## YClBr<sub>2</sub> [C2/m, monoclinic], +2.25% isotropic strain within the (001) plane
LDA results
remark: without LO-TO splitting
maximum zone-center phonon frequency (no LO-TO splitting): 263 1/cm

## Al<sub>2</sub>Ru [I4/mmm, tetragonal], ε_[110] = -1.5%, uniaxial
r²SCAN results
average transverse strain: 0.361 %

## ordered In<sub>1.5</sub>Ga<sub>0.5</sub>Te<sub>5</sub> [Cm, monoclinic]
HSE06+D3(BJ) results
remark: doubtful: it includes the strain energy of another functional's geometry
mixing enthalpy with respect to Cc In<sub>2</sub>Te<sub>5</sub> and Cc Ga<sub>2</sub>Te<sub>5</sub>: 3.117 meV/atom

## TaTi<sub>5</sub> [Cmmm, orthorhombic]
EAM (force field) results
bulk modulus K: 123 GPa

## ZrAg<sub>3</sub>NaS<sub>4</sub> [P-43m, cubic]
RS-DDH+SOC results
calculated bandgap energy: 2.82 eV

## BiCa<sub>2</sub>Br [R-3m, rhombohedral], with the lattice vectors of Ca<sub>2</sub>BiI
HSE results
calculated smallest valence-to-conduction band gap at the same k-point: 1.167 eV

## AlAuS<sub>2</sub> [C2/c, monoclinic], +1.5% isotropic strain within the (001) plane
r²SCAN results
lowest q = 0 optical phonon frequency ν<sub>opt</sub> (minus sign if imaginary): 55.35 1/cm
average electronic part of the relative permittivity: 7.689
orientationally averaged refractive index in the long-wavelength limit: 2.773

## stannite-type CdCu<sub>2</sub>SiTe<sub>4</sub>
LDA results
lowest q = 0 optical phonon frequency ν<sub>opt</sub> (minus sign if imaginary): 36.48 1/cm

## CdThNAs [R-3m, rhombohedral]
r²SCAN+rVV10 results
CBM effective mass: 0.34 m₀

## AlWB<sub>4</sub> [P6/mmm, hexagonal]
GGA-PBEsol results
ΔE<sub>f</sub>: -0.13 eV/atom

## Sn2In2STe4 [P-3m1]
r²SCAN+rVV10 results
lattice parameter a: 4.278 Å
c lattice constant: 17.02 Å
crystallographic density D<sub>x</sub>: 6.214 g/cm3
average nearest-neighbor distance: 2.937 Å

## K<sub>2</sub>AsF<sub>5</sub> [I4mm, tetragonal]
GW (G0W0 from LDA) results
calculated bandgap energy: 8.34 eV

## MgRb<sub>2</sub>I<sub>4</sub> [I4/mmm, tetragonal]
HSE results
calculated smallest valence-to-conduction band gap at the same k-point: 3.814 eV

## Ga3AlP3Sb [R3m]
HISS+SOC results
calculated bandgap energy: 0.79 eV

## Pb<sub>3</sub>BeS<sub>4</sub> [I-42m, tetragonal]
HSE results
lowest q = 0 optical phonon frequency ν<sub>opt</sub> (minus sign if imaginary): -64.79 1/cm

## ZnCaAsF [P4/nmm, tetragonal]
DD-RSH-CAM results
calculated bandgap energy: 2.36 eV